First-principles data

| compound | symmetry | system | method | remark | A_iso(²⁹Si) [MHz] | axial spin-dipolar term b of the ²⁹Si A-tensor (A∥ = a_iso + 2b) [MHz] |
|---|---|---|---|---|---|---|
| diamond cubic Si | Fd-3m | Ag on Si's site next to interstitial H, charge +1, spin 1/2, about C1 symmetry, nucleus: Si with 3 Si at 2.32 to 2.35 Å and 1 Ag at 2.52 Å, with the most spin | r²SCAN on HSE06 geometries | the isotropic part lacks core polarization | -112 | -36.5 |